First-principles data

Within PBEsol, randomly placed Si vacancies in VSi2 in P6222 (12.2 per 100 lattice sites, or 18% of the Si sites) (remark: the lattice partly rebuilt itself on relaxing; a cell changed shape, which a film might not allow) is found to have a typical distance from V to the nearest V of 2.91 Å, a typical distance from V to the nearest Si of 2.43 Å and a typical distance from Si to the nearest Si of 2.44 Å.